Calculated properties

With r²SCAN+rVV10, we obtain for the band of the Mo-O stretch of O bonded to Mo (one mode per cell) at the reacting site after the step O-MoOCl3* + NH3 → O-MoOCl2(NH2)* + HCl (earlier: MoOCl4 binds at O-H and loses Cl as HCl) on α-cristobalite SiO<sub>2</sub>(101) slab bearing 4.9 single silanols (≡Si-OH) per square nanometer of surface (cell area 1.6 nm²) (remark: the product may have lower forms) a mean length of the stretching bonds of 1.652 Å and a Cartesian force constant between the bond's two atoms (along the bond) of 56.3 eV/Å².